1. Ir2CsP2 in I4/mmm, tetragonal: r2SCAN phonon-limited resistivity at room temperature along the most conductive direction (r2SCAN) 15.17 micro-ohm cm, maximum-to-minimum directional resistivity ratio from the r²SCAN functional 8.59, phonon-limited resistivity at 77 K from the Ziman formula (r2SCAN) 2.96 micro-ohm cm, phonon-limited (1/ρ)(dρ/dT) at room temperature from r2SCAN 0.39 % per K, electron transport lifetime τtr at room temperature (Drude model, r2SCAN) 19.5 fs, ħω_p (r²SCAN) 3.42 eV
2. NbB2 in P63/mmc: r2SCAN (remark: the magnetic order is undecided) total magnetic moment per atom 0.24 μB per atom